DFT results

Task: estimate the r²SCAN result for BiCdCaBaAs (space group Cmc2₁).
Answer: magnetic moment per atom 0.00 μB per atom

Task: estimate the r²SCAN result for ZnCdLi (space group P3m1).
Answer: magnetic moment per atom 0.00 μB per atom

Q: What does r²SCAN+rVV10 give for dysprosium chloride (space group C2/m) (remark: 4f moments left out)?
A: The magnetic moment per atom is 0.00 μB per atom.

Task: estimate the r²SCAN+D4 result for Cd₂SCl₂ (space group I4̄m2).
Answer: magnetic moment per atom 0.00 μB per atom

Task: estimate the r²SCAN+rVV10 result for Mn₃GeSeS₃ (space group R3m).
Answer: magnetic moment per atom 0.00 μB per atom

Task: estimate the r²SCAN+rVV10 result for HfSc₂Se₄ (space group P2/c).
Answer: magnetic moment per atom 0.00 μB per atom

Task: estimate the r²SCAN+rVV10 result for Tl₂Li₂SiTe₄ (space group Ibam).
Answer: magnetic moment per atom 0.00 μB per atom

Q: What does r²SCAN give for In₂ZnGeO₆ (space group R3)?
A: The magnetic moment per atom is 0.00 μB per atom.

Q: What does r²SCAN+rVV10 give for Na₃SH₃Se₂ (space group Cm)?
A: The magnetic moment per atom is 0.00 μB per atom.

Task: estimate the r²SCAN result for SrPdAl (space group Cmcm).
Answer: magnetic moment per atom 0.00 μB per atom

Task: estimate the r²SCAN+rVV10 result for TiSiN₂F (space group R3m) (remark: the magnetic order is undecided).
Answer: magnetic moment per atom 0.15 μB per atom

Task: estimate the r²SCAN result for PtMgLiSb (space group F4̄3m).
Answer: magnetic moment per atom 0.00 μB per atom

Q: What does r²SCAN+rVV10 give for LiAuI4 (space group P21/c)?
A: The magnetic moment per atom is 0.00 μB per atom.

Task: estimate the r²SCAN result for Ca₅Na₇O₄ (space group R3̄m).
Answer: magnetic moment per atom 0.00 μB per atom

Task: estimate the r²SCAN+rVV10 result for Ge₂(OH)Br·H₂O (space group Cm).
Answer: magnetic moment per atom 0.00 μB per atom

Task: estimate the optB86b-vdW result for AuHgF₅ (space group P1̄).
Answer: magnetic moment per atom 0.00 μB per atom

Task: estimate the r²SCAN result for Cd₂Hg₂Na₁₁ (space group P3̄m1).
Answer: magnetic moment per atom 0.00 μB per atom

Task: estimate the r²SCAN result for Ga₂PbS₄ (space group I4̄).
Answer: magnetic moment per atom 0.00 μB per atom

Q: What does r²SCAN give for enstatite (magnesium metasilicate)?
A: The magnetic moment per atom is 0.00 μB per atom.

Task: estimate the r²SCAN+rVV10 result for RbICl2 (space group Pa-3).
Answer: magnetic moment per atom 0.00 μB per atom

Task: estimate the r²SCAN+rVV10 result for Bi₂SnAgRb₄ (space group Pma2).
Answer: magnetic moment per atom 0.00 μB per atom

Task: estimate the r²SCANh result for RuNa₂ONCl₅ (space group Pmn2₁).
Answer: magnetic moment per atom 0.00 μB per atom

Q: What does r²SCAN give for BiO(HCO₂) (space group Cmme)?
A: The magnetic moment per atom is 0.00 μB per atom.

Task: estimate the r²SCAN+rVV10 result for Ca4BiTe2I (space group Cmmm).
Answer: magnetic moment per atom 0.00 μB per atom

Q: What does r²SCAN give for Pb2O3 (space group R3c)?
A: The magnetic moment per atom is 0.00 μB per atom.

Q: What does r²SCAN+rVV10 give for Cu₃TlTe₃ (space group Immm)?
A: The magnetic moment per atom is 0.00 μB per atom.

Task: estimate the r²SCAN result for Nb₂Sn₃ZnBa₆O₁₈ (space group I4/mmm).
Answer: magnetic moment per atom 0.00 μB per atom

Task: estimate the r²SCAN result for RhRuLi₄Si₃ (space group P3m1).
Answer: magnetic moment per atom 0.00 μB per atom

Q: What does r²SCAN give for TaCu₂LiO₄ (space group C2/c)?
A: The magnetic moment per atom is 0.00 μB per atom.

Task: estimate the r²SCAN+rVV10 result for Nb₂K₂Rb₂O₇ (space group P3̄m1).
Answer: magnetic moment per atom 0.00 μB per atom

Task: estimate the r²SCAN result for Cd₂GeSiO₆ (space group R3).
Answer: magnetic moment per atom 0.00 μB per atom

Task: estimate the r²SCAN+rVV10 result for sodium sulfide (space group P6₃mc).
Answer: magnetic moment per atom 0.00 μB per atom